According to r2SCAN, NaH₂PO₄ (sodium phosphate monobasic) (Fdd2, orthorhombic) has a magnetic moment of 0.00 μB/atom.
At the r2SCAN level, UPtGe (Imm2) shows a magnetic moment of 0.00 μB/atom.